Calculated properties

Crystal, Case, Method, MoF displacement along the outward normal at t = 145.31 fs [Å], MoF displacement along the outward normal at t = 187.81 fs [Å], MoF displacement along the outward normal at t = 253.19 fs [Å]
F-modified Mo(110) (4.8 F nm⁻² added to the bare surface), "recoil ejection of MoF from the surface, collective kick of the MoF unit (shared ligands in) along the surface normal, outward, 10 Mo–Mo, 1 Mo–F and 2 F–Mo bonds to the surface, Mo at −1.37 Å relative to the highest atom, 0.84 nm² cell, 0 K, one 9.81 eV trajectory", r²SCAN molecular dynamics, 3.53, 4.01, 4.52